Computed values

| Formula | Space group | Case | Theory | Remark | Result | observed |
|---|---|---|---|---|---|---|
| Ca2FeAl2Si3O12(OH) | P21/m | - | r2SCAN+U and HSE06 | - | clamped-ion dielectric permittivity ε(∞) 3.06; lattice contribution to the permittivity ε_latt 11.7; RI 1.75; linear birefringence 0.032; below-gap reflectance 0.074; αe 22.4 Å³ per formula unit | refractive index = 1.787 (epidote, at 589 nm, greatest principal value), size of the birefringence = 0.045 (epidote) |
| monoclinic magnesium tetraphosphide (MgP4) | P2_1/c | p-type transport | r2SCAN+SOC | The undoped crystal's own electrons and holes change the coefficient by 10 μV/K or more up to 10¹⁹ per cm³ at 900 K, and the second set's often at heavier doping and lower temperature too. Those values hang on the gap, and on giving electrons and holes the same relaxation time. r2SCAN usually makes a gap too narrow. HSE06 gives these bands a gap of 1.20 eV | thermopower at 900 K for a doping level of 1e+18 cm⁻³ 247 μV K⁻¹; thermopower at 900 K for a doping level of 1e+19 cm⁻³ 483 μV K⁻¹; thermopower at 900 K for a doping level of 1e+20 cm⁻³ 306 μV K⁻¹; thermopower at 900 K for a doping level of 1e+21 cm⁻³ 129 μV K⁻¹ | - |
| orthorhombic AlYSr2Te5 | Cmc2_1 | - | r2SCAN+rVV10 and r2SCAN | - | 44 component of the elastic stiffness tensor in Voigt notation 14.7 GPa; 55 component of the elastic stiffness tensor in Voigt notation 31.1 GPa; 66 component of the elastic stiffness tensor in Voigt notation 20.7 GPa | - |
| BaSe3 | P-421m | - | r2SCAN+rVV10 | - | average Ba vibrational frequency ωav 79 1/cm; average Se vibrational frequency ωav 130 1/cm | - |
| tetragonal CdMgGe2As4 | I-4 | p-type transport | HSE06+SOC | - | peak relaxation-time-normalized power factor at room temperature 7.6 ×10¹⁰ W/(m K² s); peak relaxation-time-normalized power factor at 600 K 26 ×10¹⁰ W/(m K² s); peak relaxation-time-normalized power factor at 900 K 48 ×10¹⁰ W/(m K² s) | - |
| tetragonal Cu2La2O2TeSe | P4mm | - | DFT (r2SCAN) | signs depend on the cell's orientation | r51 (electronic contribution) -0.21 pm/V; r33 (electronic contribution) 0.29 pm/V; r13 (electronic contribution) -0.18 pm/V | - |
| hexagonal cesium arsenide (Cs3As) | P6_3cm | - | r2SCAN+rVV10 | - | spontaneous electric polarisation (Ps) 1.7 μC/cm2; switching energy barrier ΔE (upper limit) 0.7 meV/atom; upper limit on the depth of the polar energy well 0.7 meV/atom; intrinsic coercive field Ec (upper bound) 2.4 MV/cm; excess energy of the non-polar reference phase over the polar crystal 0.7 meV/atom | - |
| tetragonal MnNdSbO | P4/nmm | temp. 300 K | DFT (r2SCAN) | - | frequency ω at which the normalized cumulative κL reaches 50% 55 1/cm; frequency ω at which the normalized cumulative κL reaches 90% 200 1/cm | - |
| LiBeB14 | Imma | - | DFT (r2SCAN) | has imaginary modes | minimum phonon frequency (negative if imaginary) -215 1/cm; highest lattice vibrational frequency 1123 1/cm | - |
| Zn2Si2AsP3 | C2 | - | r2SCAN+SOC | - | ni at 900 K 8.6e+15 cm^-3 | - |
| rutile-type ruthenium dioxide | - | - | DFT (r2SCAN) | - | elastic compliance sum S11 + S12 at 0 K 2.59 1/TPa; elastic compliance S13 at 0 K -0.96 1/TPa; elastic compliance S33 at 0 K 2.65 1/TPa | - |
| rhombohedral BaSr2P2O8 | R-3m | - | DFT (r2SCAN) | - | largest ωLO among the polar modes 1108 1/cm | - |